4Hb-TaSe2 (P63/mmc), Ga substituting for Ta (site 2 of 2), 1 in 12 by rVV10 → average DOS within approximately ±0.4 eV of the Fermi level 0.565 states/eV per atom
UCo4B (P6/mmm), Y substituting for U (18-fold site), 1 in 6 by PBEsol (remark: doubtful) → average DOS within approximately ±0.4 eV of the Fermi level 1.185 states/eV per atom, electron spin polarization in an energy window around E$_F$ -29.86 %, total spin moment m$_s$ of the cell 5.953 μB, largest local spin magnetic moment μ$_{spin}$ 1.113 μB